First-principles data

LaRu₂Si₂N (I4/mmm), uniaxial strain ε = +3% along [110]; r²SCAN+SOC; density of states within about 0.2 eV of the Fermi level: 0.204 states/eV per atom; energy relative to the unstrained cell: 8.137 meV/atom; uniaxial stress, positive in tension: 5.491 GPa
MoNi (P4/mmm); LDA (remark: without LO-TO splitting); highest zone-center phonon: 248 cm⁻¹
Cu2Sb-type MnAlGe, +2% strain along the [001] axis, no transverse cell relaxation; PBEsol+SOC; density of states within about 0.2 eV of the Fermi level: 0.412 states/eV per atom; largest spin moment on one atom: 2.208 μB; largest orbital moment on one atom, in size: 0.023 μB; vs measured: unstrained MnAlGe (Cu2Sb type, P4/nmm): ordered moment 1.7 μB (for Mn, M(I) site)
MgCu2GeSe4 (I-42m), +3% uniaxial strain along [001]; r2SCAN; volume: 22.8 Å³ per atom
Cu2InGaS4 (I-4); HSE06 (remark: doubtful: it includes the strain energy of another functional's geometry); energy of mixing from CuInS2 and CuGaS2 in the I-42d structure: 2.461 meV/atom
Ba₂BeN₂ (I4/mmm), uniaxial strain ε = +0.75% along [100]; r2SCAN; lattice constant c: 12.12 Å; density: 5.040 g/cm³; mean distance to the nearest neighbour: 2.003 Å; shortest distance from N to its first shell of neighbours: 1.544 Å; longest distance from N to its first shell of neighbours: 1.544 Å; mean transverse strain: -0.158 %
Y₃Cu₂ (Cmmm); PET-OMAD-S (machine-learned potential) (remark: without LO-TO splitting); highest zone-center phonon: 179 cm⁻¹
TlCoF₆ (R-3); AM05; magnetic moment: 0.50 μB per atom
TaGaSeCl₄ (C2); rVV10 (remark: doubtful); electron effective mass: 1.96 electron masses
MgAl₅ (P-6m2); r²SCAN+rVV10; volume: 16.7 Å³ per atom
Ge₂RuNbO₆ (R3); r²SCAN+rVV10; formation energy: -1.74 eV per atom
HfPSe (Immm); PET-OMat-S (machine-learned potential); shear modulus (Hill average): 62.85 GPa; Young's modulus (Hill average): 157.2 GPa; Poisson's ratio (Hill average): 0.250; longitudinal speed of sound in a polycrystal: 4.749 km/s; transverse speed of sound in a polycrystal: 2.741 km/s; elastic Debye temperature: 339.0 K
ordered Si₀.₅Ge₀.₁₂₅Sn₀.₃₇₅ (Cm), uniaxial strain ε = -3% along [100]; PBEsol; theoretical band gap: 0.00 eV
Ba₂AuAs (R-3m); r2SCAN; lowest optical phonon at the zone centre (negative if imaginary): 53.15 cm⁻¹; mean lattice thermal conductivity at 300 K: 1.204 W/(m K); lattice thermal conductivity across the c axis at 300 K: 1.304 W/(m K); lattice thermal conductivity along the c axis at 300 K: 1.005 W/(m K); mean lattice thermal conductivity at 300 K with a single isotope of each element: 1.205 W/(m K)
Rh₅Ru (P4/mmm); r2SCAN; density of states within about 0.2 eV of the Fermi level: 1.141 states/eV per atom; Drude plasma energy (mean over directions): 8.308 eV; Drude plasma energy (in the basal plane): 8.845 eV; Drude plasma energy (along c): 7.114 eV; resistivity times mean free path, ρλ (mean over directions): 4.226 10⁻¹⁶ Ω m²; resistivity times mean free path, ρλ (in the basal plane): 3.713 10⁻¹⁶ Ω m²
Mo₃Ge₄Si₂ (C222); PBEsol; volume: 14.3 Å³ per atom
Sr₂AuAl (R3m); OFR2; formation energy: -0.50 eV per atom
α-Sn, uniaxial strain ε = +1.6% along [001]; HSE06; density of states within about 0.2 eV of the Fermi level: 0.009 states/eV per atom
Mo2ReSSe5 (Cm), -2.4% biaxial strain in the (001) plane; r²SCAN+D3(BJ) (remark: doubtful: two programs disagree under rVV10); energy relative to the unstrained cell: 11.65 meV/atom
TiN (P-6m2); r2SCAN; density of states within about 0.2 eV of the Fermi level: 0.436 states/eV per atom; mean Fermi velocity: 2.944 10⁵ m/s; spin polarisation near the Fermi level: 39.29 %; largest spin moment on one atom: 0.535 μB
NbVRu2 (P4/mmm); PBEsol; elastic Debye temperature: 352.6 K
Sr₂N₂H (C2/c); r²SCAN+SOC; density of states within about 0.4 eV of the Fermi level: 0.387 states/eV per atom
MgIn₂SiO₆ (R-3); r2SCAN; volume: 10.2 Å³ per atom
Fe2Pd4CuPt (Cmmm), at 12 GPa; r2SCAN; longest distance from Pt to its first shell of neighbours: 2.706 Å; change in volume: -5.358 %
ZnGeO₃ ilmenite, using the ZnTiO₃ cell parameters; r2SCAN; mean distance to the nearest neighbour: 1.923 Å; mean distance from the Ge site to its 6 nearest neighbours: 1.926 Å
YCu2GeAs (I4mm); MACE-MPA-0 (machine-learned potential) (remark: without LO-TO splitting); highest zone-center phonon: 238 cm⁻¹
Cr5Ru3 (P4/mmm); LDA; theoretical band gap: 0.00 eV; vs measured: Cr5Ru3 (phase not stated): band gap 0 eV (a metal, no gap)
ZnSnS₃ (R-3); PBEsol; elastic constant C13: 12.20 GPa; elastic constant C33: 22.39 GPa; elastic constant C44: 4.89 GPa; Poisson's ratio (Hill average): 0.294
Cs₄KCuO₂Se (P4/mmm); r2SCAN (remark: doubtful); hole mass (harmonic mean over directions): 2.298 m_e
Sr₂ZnTe₂F₂ (P-4m2); DD-RSH-CAM; theoretical band gap: 3.27 eV
YCuO₃ (R-3c); PBEsol; formation energy: -2.06 eV per atom
CsCl-type NiMn, uniaxial strain ε = +1.5% along [001]; MEAM (force field); energy relative to the unstrained cell: -1.209 meV/atom; uniaxial stress, positive in tension: -2.390 GPa